At the GLLB-SC level, Ga8P7Sb (Cm) (+4.5% uniaxial strain along [010], other dimensions held) shows a reciprocal of the direction-averaged inverse hole effective mass of 0.244 m_0.
At the PBEsol level, LaScB2O6 (R-3) (+0.75% uniaxial strain along [11-20]) (remark: doubtful) shows a reciprocal of the direction-averaged inverse hole effective mass of 1.799 m_0.
According to PBE, In2GaAlS6 (P-6m2, #187) (at p = 2 GPa) has a reciprocal of the direction-averaged inverse hole effective mass of 0.837 m_0.
According to PBEsol, a two-dimensional structure of SnBiSbTe4 (uniaxially strained in-plane by +2%, normal to a shortest lattice vector) has a reciprocal of the direction-averaged inverse hole effective mass of 0.392 m_0.